DFT results

P$_3$Y$_4$ (space group R$\bar{3}$m, no. 166) by DFT-r2SCAN => electrical resistivity due to phonon scattering at 300 K in the direction of highest conductivity (r²SCAN plus any spin-orbit coupling correction) 21.87 μΩ·cm